Calculated properties

compound & symmetry & case & method & result \\
\hline
Bi$_2$SrBa$_3$O$_9$ & P$\bar{3}$m1 & - & r2SCAN & relative mass loss Δm/m$_0$ for the first O$_2$ release step 1.1 % \\
RbAu & Pm-3m & - & HSEsol & calculated VBM–CBM gap 0.17 eV \\
Na$_2$Ba$_2$O$_6$ & I2$_1$3 & - & r2SCAN & heat of formation -1.56 eV/atom \\
ReSrOF$_4$ & C2/c & - & r2SCAN & volume per atom 16.2 Å^3/atom \\
FeLiF$_3$ & Fddd & - & r2SCAN+U & heat of formation -2.73 eV/atom \\
Fe$_4$KCsO$_7$ & F$\bar{4}$3m & - & r2SCAN+U & heat of formation -1.66 eV/atom \\
MgBrCl & P2$_1$/c & - & an optimally tuned hybrid (PBE-based, with a spin-orbit correction) & calculated smallest vertical gap minus fundamental gap at the optimally tuned hybrid level 0.00 eV \\
V$_3$NbO$_6$ & R3 & - & r2SCAN+U & heat of formation -2.60 eV/atom \\
CaCu3Ti4O12 & Im-3 & - & r2SCAN & current spin polarization along the optimal direction 0.0 %; max. AM spin splitting 0.00 eV; average AM spin splitting 0.000 eV \\
TaSc$_2$NaC$_2$ & P6$_3$/mmc & - & r2SCAN & volume per atom 17.3 Å^3/atom \\
ordered Mg$_{0.75}$Zn$_{0.25}$Se & I$\bar{4}$2m & - & a learned potential, harmonic, on a structure that the potential relaxed and DFT didn't & lowest Γ-point optical phonon frequency from a machine-learned potential (negative if imaginary) 80 1/cm; highest Γ-point phonon frequency without LO-TO splitting (machine-learning potential) 316 1/cm; lowest phonon frequency at cell-doubling wavevectors from a machine-learning potential (negative if imaginary) 53 1/cm; imaginary soft-mode frequency from an ML potential (most negative value, 0 if none) 0 1/cm; maximum phonon frequency (machine-learning potential) 350 1/cm; average vibrational frequency calculated with a machine-learned force field 186 1/cm \\
GeN & P-3m1 & - & r2SCAN+rVV10 & magnetic moment 0.00 μB per atom \\
Si$_2$CN$_4$ & Pc & nonmagnetic calculation & r2SCAN & calculated minimum direct energy gap 5.10 eV \\
ZnMgBa & Pnma & - & PBE & volume per atom 30.7 Å^3/atom \\
FePbO$_3$ & P4mm & - & r2SCAN+U & mass per unit volume 7.95 g/cm^3; DOS(E$_F$) 0.35 per eV per atom \\
Ba$_3$Se$_2$Cl$_2$ & R$\bar{3}$m & - & HSE06 & calculated VBM–CBM gap 3.63 eV \\